Crystal & Symmetry & Method & Result \\
\hline
rhombohedral NiMnSe$_{3}$ & R$\bar{3}$, rhombohedral & r²SCAN & average QTAIM atomic volume of Ni 11.2 Å3; average QTAIM atomic volume of Mn 10.7 Å3; average QTAIM atomic volume of Se 24.4 Å3 \\
orthorhombic Ba$_{2}$ScSb$_{2}$ & Ibam, orthorhombic & r²SCAN+rVV10 & average QTAIM atomic volume of Ba 32.3 Å3; average QTAIM atomic volume of Sc 14.2 Å3; average QTAIM atomic volume of Sb 56.0 Å3 \\
KFeF4 & Cmcm & r²SCAN+U & average QTAIM atomic volume of K 19.4 Å3; average QTAIM atomic volume of Fe 7.2 Å3; average QTAIM atomic volume of F 15.4 Å3 \\
monoclinic CdMnH$_{2}$F$_{8}$ & C2/m, monoclinic & r²SCAN+U+rVV10 & average QTAIM atomic volume of Cd 15.1 Å3; average QTAIM atomic volume of Mn 6.2 Å3; average QTAIM atomic volume of H 0.9 Å3; average QTAIM atomic volume of F 14.4 Å3 \\
monoclinic Li$_{3}$LaBi$_{2}$S$_{6}$ & C2/m, monoclinic & r²SCAN & average QTAIM atomic volume of Li 4.1 Å3; average QTAIM atomic volume of La 20.8 Å3; average QTAIM atomic volume of Bi 21.4 Å3; average QTAIM atomic volume of S 31.8 Å3 \\
monoclinic Cu$_{2}$CoSe$_{4}$ & C2/m, monoclinic & r²SCAN & average QTAIM atomic volume of Cu 11.7 Å3; average QTAIM atomic volume of Co 10.4 Å3; average QTAIM atomic volume of Se 21.3 Å3 \\
Y3Pt2Ga4 & C2/m & r²SCAN & average QTAIM atomic volume of Y 15.2 Å3; average QTAIM atomic volume of Pt 27.8 Å3; average QTAIM atomic volume of Ga 19.8 Å3 \\
cubic MgIrPtAl & F$\bar{4}$3m, cubic & r²SCAN & average QTAIM atomic volume of Mg 4.6 Å3; average QTAIM atomic volume of Ir 24.1 Å3; average QTAIM atomic volume of Pt 23.3 Å3; average QTAIM atomic volume of Al 4.9 Å3 \\
CrMnRu4 & Amm2 & r²SCAN & average QTAIM atomic volume of Cr 10.0 Å3; average QTAIM atomic volume of Mn 10.3 Å3; average QTAIM atomic volume of Ru 15.0 Å3 \\
ScTa2C2 & C2/c & r²SCAN & average QTAIM atomic volume of Sc 10.0 Å3; average QTAIM atomic volume of Ta 16.0 Å3; average QTAIM atomic volume of C 12.9 Å3 \\
orthorhombic Ca$_{2}$LaMg$_{2}$ & Cmcm, orthorhombic & r²SCAN & average QTAIM atomic volume of Ca 20.8 Å3; average QTAIM atomic volume of La 44.4 Å3; average QTAIM atomic volume of Mg 41.2 Å3 \\
orthorhombic Ba$_{3}$WN$_{4}$ & Pbca, orthorhombic & r²SCAN & average QTAIM atomic volume of Ba 27.1 Å3; average QTAIM atomic volume of W 12.5 Å3; average QTAIM atomic volume of N 19.9 Å3 \\